Simulation summary

crystal & space group & case & method & remark & result \\
\hline
a-GeSe & - & reaction Ge-Ge + H2O → Ge-OH + H-Ge of one molecule with one Ge-Ge bond, at one 2.59 Å bond picked for a low transition state and for a low product, with the attacked Ge bonded to 2 Se and 1 Ge, and the leaving Ge to 3 Se and 1 Ge at angles of 107°, 116° and 122° to the bond & PBE0-D3(BJ) on r²SCAN+rVV10 geometries & the same calculation in r2SCAN+rVV10 missed its lab check on reaction energies; a learned potential made the glass & reaction energy ΔE referenced to the isolated molecule and the bare glass, negative if favorable 0.24 eV \\
polar Pca2₁ HfO$_2$ with cation-site fractions of 3.12% Ba and 3.12% W & - & stress-free, one quasi-random Hf30BaWO64 cell, uniform polarization reversal through the tetragonal structure & DFT-PBEsol & not checked against measurements; the tetragonal structure is distorted & energy barrier to polarisation reversal, ΔE$_b$ 56.8 meV per formula unit; reaction energy of polarization switching, E$_{final}$ − E$_{initial}$, without dopant rearrangement -10.4 meV per formula unit; c-axis spontaneous polarization, half the polarization change on switching 52.7 μC/cm2 \\
non-crystalline Ga-Zn oxide of metal composition Ga:Zn = 2:1 & - & O atom (bonded to 3 Ga; 3.25 Å from the defect) at an O vacancy holding one H (charge +1; as H on metal; the missing O was bonded to 2 Ga and 1 Zn; nearest metals Ga at 1.6 Å, Zn at 1.9 Å, Ga at 2.1 Å, Zn at 3.4 Å and Zn at 3.7 Å) & DFT (r2SCAN) & not checked against measurements; a learned potential made the glass; without the cell's charged background, about 0.2 eV higher per unit of positive charge; with the core hole its sign may differ & initial-state oxygen 1s core-electron binding energy minus its mean value in the film without defects -1.04 eV; defect-induced initial-state shift in the O 1s binding energy of the same atom -0.36 eV \\
clean Mo(110) & - & C atom (bonded to 3 H and N; one of 4 alike) of intact adsorbed W(NtBu)2(NMe2)2, coverage 0.65 per nm² & r²SCAN ΔSCF on r²SCAN+rVV10 geometries & its lab check passed, but had no case like this; partly dissociated, with a bond stretched by over 18%; at best metastable, as a reacted form is lower & C 1s core-level binding energy relative to E$_F$ (calibrated against one experimental peak) 285.28 eV \\
cubic boron arsenide & F$\bar{4}$3m, #216 & Ba atom occupying a B lattice site & r²SCAN with HSE06 band edges & such peaks were too low in GaN; this method missed its lab check on levels & peak emission energy E$_{em}$ for hole capture at charge -1 (if radiative) 0.88 eV \\
amorphous indium zinc oxide (In:Zn = 5:1 in atomic ratio) with interstitial oxygen & - & at a site where it rests at charge 0 as a peroxide ion, with O bonded to In at 2.19 Å, In at 2.20 Å, In at 2.64 Å, and O bonded to In at 2.13 Å, In at 2.29 Å & HSE06 (relaxed in HSE06) & a learned potential made the glass; not checked against measurements, and a related check on crystals missed; one site in one model; a lower form of another sort isn't counted & (1−/2−) double acceptor level below the conduction band 0.99 eV; (1−/2−) double acceptor level above the valence band 1.01 eV \\
amorphous Zn2SiO4 & - & reaction Zn-O + HF → Zn-F + H-O of one molecule with one Zn-O bond, at one 2.09 Å bond picked as typical, with the attacked Zn bonded to 4 O, and the leaving O to 1 Si and 3 Zn at angles of 89°, 104° and 121° to the bond & rev-vdW-DF2 on r²SCAN+rVV10 geometries & the same calculation in r2SCAN+rVV10 missed its lab check on reaction energies; a learned potential made the glass; other bonds change too; the search is unsure in glasses with a metal; the molecule falls apart with no barrier & reaction energy ΔE referenced to the isolated molecule and the bare glass, negative if favorable 0.74 eV \\
low quartz (silica) & - & C atom occupying an O lattice site adjacent to an O monovacancy, net spin 1 μB at charge -1 and 0 μB at charge -2 & HISS & such barriers missed their lab check, and real ones can be far lower & height of the crossing point above the initial-state minimum in the configuration coordinate diagram, electron capture at q = -1 0.01 eV; E$_b$ (Marcus), electron capture, q = -1 0.01 eV \\
amorphous In-Ga-Zn oxide (In:Ga:Zn = 5:1:6) & - & H atom (neighbours Zn at 1.74 Å (which has 3 O), Zn at 1.75 Å (3 O), Zn at 1.91 Å (3 O); nearest O at 2.73 and 2.82 Å) at an O vacancy holding one H (charge +1; as H on metal; the missing O was bonded to 4 Zn; nearest metals Zn at 1.9 Å, Zn at 1.9 Å, Zn at 1.9 Å, Zn at 2.2 Å and Ga at 3.4 Å) & HSE06 on r²SCAN geometries & such values missed their lab check, which had only other elements; a learned potential made the glass & ²H quadrupolar coupling constant (C_Q) -0.045 MHz; quadrupolar asymmetry 0.54 \\
ordered Hf$_{0.5}$Zr$_{0.5}$O$_2$ & Pc, #7 & La atom occupying a Zr lattice site adjacent to a W atom occupying a Hf lattice site, polar orthorhombic phase, Hf and Zr in alternate (001) planes, charge -2, spin 3/2, about C1 symmetry, nucleus: Zr with 7 O at 2.05 to 2.25 Å, 3.38 Å from the atom with the most spin & r²SCAN on HSE06 geometries & hardly checked against measurements for such a metal; the isotropic part is numerically unsure by about 3 MHz; the isotropic part lacks core polarization; in a test radical the isotropic part was over 25% off the all-electron value & ⁹¹Zr Fermi contact term A$_{iso}$ -4.69 MHz \\
clean Rh(111) & - & band of the umbrella of CH3 bonded to Al and Rh (one mode per cell) at the reacting site after the step AlMe3 → AlMe2* + Me*, 1.0 nm² cell & DFT-PBEsol & not checked against measurements; the product may have lower forms & surface-normal component of the infrared intensity per cell 0.6 km/mol \\
initially bare 4H-SiC(11$\bar{2}$0) after adsorption of 0.9 HBr per nm² & - & removal of one surface atom as SiBr(g), 1.07 nm² cell & rev-vdW-DF2//r²SCAN+rVV10 & not checked against measurements; an upper bound & lowest removal energy found among the sites, with any ligands supplied by the surface 8.16 eV \\